r²SCAN run on TiVH (P4/nmm) finished: formation energy per atom = -0.23 eV/atom
r²SCAN run on P2SnY (P4/nmm) finished: calculated E_g = 0.00 eV